First-principles data

* decomposition of WOCl₄* to WCl₄* + O* over silicon-terminated tetragonal WSi₂(112) with preadsorbed tungsten (18.5 atoms/nm²), 1.24 nm² cell: rev-vdW-DF2 (remark: the barrier may be far too high, as the path may not begin at the reactant's lowest pose; the saddle has no imaginary mode on a rigid slab; the layer is metastable; further bonds break past the saddle) r(W···O) of the scissile bond in the transition structure 2.65 angstrom, net QTAIM charge on the adsorbate in the transition state -2.00 e, ZPE difference between transition state and initial state -0.01 eV